formula  system  method  Si-Cl distance (bond that the reaction forms) [Å]  Si-Cl Mayer bond order (bond that the reaction forms)
product complex of the gas-phase reaction HCl + Si(OH)3(Si(OH)3) → SiH(OH)3 + SiCl(OH)3  singlet; second reactant: a molecular model of an oxygen vacancy, which is an Si-Si bond; surface modeled: silica  ωB97X-D3(BJ)  2.06  1.13